Calculations on P substituting for S (next to 2 Mo and 1 Ta) in a sheet of TaMoS2Se2 (1 in 12) with DFT-r2SCAN yield a cell length a of 3.365 Å, a unit-cell parameter b of 5.837 Å, a thickness d from the bottommost to the topmost atom of 3.242 Å and a relative variation of the area per atom of 1.396 %. Calculations on the (101̄0) face of Sc₃MnAl₃Si₂ [P6̄2m] (22.8 Å thin film) with DFT-PBEsol (remark: not the ground state) yield an electronic DOS in a window of about ±0.2 eV centered on the Fermi energy of 0.634 states/eV per atom, a spin polarization around the Fermi energy of -47.57 % and a largest atomic spin magnetic moment of 1.605 μB. With DFT-r2SCAN, we obtain for the (110) face of Rb₂PdF₃Cl [Amm2] (8.9 Å thin film) an ionization energy of 4.9 eV. With DFT-r2SCAN, we obtain for Sb substituting for Pd in Pd3In7 [Im-3m] (1 in 12) an electronic DOS in a window of about ±0.4 eV centered on the Fermi energy of 0.276 states/eV per atom. With DFT-HSE06, we obtain for MgAlGaO₄ [Cm] a calculated bandgap energy of 5.1 eV. Calculations on a nanosheet of VSnSSe₃ [Pm] (layer count 2) with BEEF-vdW yield an electronic DOS in a window of about ±0.2 eV centered on the Fermi energy of 0.534 states/eV per atom and a largest atomic spin magnetic moment of 1.069 μB. Calculations on a neutral Pd-on-Mo antisite (next to 1 Mo and 11 Pd) in Mo3Pd13 [Amm2] (32-atom cell) with DFT-r2SCAN yield a mean outward displacement of first-shell atoms from the defect site of 0.032 Å and a largest displacement magnitude among host-lattice atoms of 0.053 Å. With DFT-HSE06, we obtain for the (101̄0) face of Bi₂AsSe [R3̄m] (10.6 Å thin film) a calculated bandgap energy of 0.0 eV.